First-principles data

amorphous form of InGaZnO4, O atom (bonded to 2 In and 2 Ga; to 1 In and 2 Ga without the defect; 3.42 Å from the defect) at interstitial H (charge -1; as a hydroxyl; nearest metals Ga at 2.4 Å, In at 2.6 Å, Ga at 2.7 Å, Zn at 2.8 Å and In at 3.3 Å) by HSE06 on r2SCAN geometries (remark: such values missed their lab check; a learned potential made the glass; it may ionize in a larger cell; metals trap two of the electrons, and in HSE06 such forms are almost never as stable as charge +1) => electric quadrupole coupling constant C_Q of the O-17 nucleus -4.20 MHz